Simulation summary

Within r2SCAN on HSE06 geometries, a defect pair of a substitutional germanium impurity and interstitial carbon (Ge<sub>C</sub>–C<sub>i</sub>) in cubic diamond (carbon) (charge -1, spin 1/2, about Cs symmetry, nucleus: C with 3 C at 1.33 to 1.40 Å, part of the defect and with the most spin) (remark: in a test radical the isotropic part was over 25% off the all-electron value) is found to have an isotropic ¹³C hyperfine coupling a of 127 MHz and an axial ¹³C hyperfine coupling b (A∥ = a + 2b) of 80.6 MHz.
Within PBEsol on HSE06 geometries, Mg on Si's site next to Ti on Si's site in 4H-SiC in P63mc (4H polytype, charge -1, spin 1/2, on the quasi-cubic site of Si and the quasi-cubic site of Si, about C1 symmetry, nucleus: C with 3 Si at 1.85 to 1.87 Å and 1 Mg at 2.18 Å, with the most spin) is found to have an isotropic ¹³C hyperfine coupling a of 27.3 MHz, an axial ¹³C hyperfine coupling b (A∥ = a + 2b) of 36.0 MHz and a net spin on the atom (in its Voronoi cell) of 0.385 electrons.